crystal  theory  remark  thermochemical threshold energy at 0 K [eV]
gas-phase dissociative electron attachment e⁻ + AuMe(PH3) → Au(PH3)⁻ + CH3  PBE0-D3(BJ)//ωB97X-D3(BJ)  not checked against measurements  1.76